r2SCAN+rVV10 run on AlCl3 adsorbed at the bare (001) face of monoclinic ZrO2, coverage 0.93 per nm², reacted: split into AlCl2 (on O and Zr) and Cl (on Zr), 1 Al-Cl bond opened (remark: not checked against measurements; counts from the monomer, though the vapour can be largely dimers; the surface is metastable, as it has a lower form; other products may be lower) finished: adsorption energy of the reacted state relative to the gas-phase molecule (negative if exothermic) = -4.98 eV